DFT results

* rock-salt NbC [Fm-3m], Pb substituting for Nb, 1 in 16: MACE-MPA-0 (machine-learned potential) energy of substitution 6.21 eV